Au$_{2}$In$_{6}$Sn [P$\bar{3}$m1, No. 164], P-3m1 order with 17% unlike pairs / PBEsol / relative energy vs. the P$\bar{3}$m1 ordering with 33% heteroatomic pairs: -3.677 meV per atom
Hf3S4Se2 [P3m1] / r2SCAN+rVV10 (remark: doubtful: it includes the strain energy of another functional's geometry) / relative energy vs. the P$\bar{3}$m1 ordering with 33% heteroatomic pairs: -0.017 meV per atom
K2NaCl3 [P3m1], P3m1 order with 33% unlike pairs / PBE / relative energy vs. the P$\bar{3}$m1 ordering with 33% heteroatomic pairs: 0.011 meV per atom
Ga3Te2S [P-3m1], P-3m1 order with 17% unlike pairs / WC (remark: doubtful: it includes the strain energy of another functional's geometry) / relative energy vs. the P$\bar{3}$m1 ordering with 33% heteroatomic pairs: -7.173 meV per atom
Sc$_{2}$AlN$_{3}$ [P$\bar{3}$m1, No. 164], P3m1 order with 33% unlike pairs / r2SCAN / relative energy vs. the P$\bar{3}$m1 ordering with 33% heteroatomic pairs: 0.218 meV per atom
In$_{2}$AlP$_{3}$ [P$\bar{3}$m1, No. 164], P3m1 order with 33% unlike pairs / PET-OMAD-S (machine-learned potential) / relative energy vs. the P$\bar{3}$m1 ordering with 33% heteroatomic pairs: -1.327 meV per atom